Simulation summary

Q: What does r2SCAN+rVV10 give for a Mg atom (bonded to 2 C, and to 4 O of the surface) of adsorbed MgCp2 (with a ligand detached from its metal) on amorphous Al2O3 bearing 7.2 OH groups per square nanometer (coverage = 0.90/nm2) (remark: one small patch, and a learned potential made the glass; the surface is metastable, as it has a lower form; partly dissociated, with a bond stretched by over 18%; a bond of the surface opens)?
A: The min. Mg-C bond distance is 2.29 Å, the Mg-C bond length (max) is 2.47 Å, the shortest Mg(adsorbate)–O(surface) bond length is 2.03 Å, the largest Mg(adsorbate)–O(surface) bond distance is 2.27 Å and the height h above the top non-H atom of the adsorbate-free slab is -0.5 Å.